Bi1 F6 Mo1 [R-3], neutral Bi on the Mo site, supercell of 32 atoms by LDA => net spin magnetic moment per cell 9 μ_B, largest single-site spin moment (m_max) 2.858 μ_B